First-principles data

Sr3ZnRu2O9 (P-3m1, No. 164) / r²SCAN / gap slope with pressure -3.9 meV/GPa / calculated gap slope with log volume 0.63 eV / calculated least direct gap slope with log volume 0.51 eV / log moment slope with log volume 0.36 / hydrostatic bulk modulus 162 GPa